First-principles data

Within harmonic transition-state theory on RPBE//rev-vdW-DF2, CH4 dissociation to CH3 + H on Rh(111) with 6.0 preadsorbed CH3 per nm² (1.01 nm² cell) (remark: the search may have missed a lower arrangement of the layer) is found to have a base-10 logarithm of the per-site reverse rate constant in s⁻¹ at 300 °C and unit coverages of 10.8 and a log10 of the reactive sticking coefficient at 300 °C, neglecting site blocking by the layer of -10.8.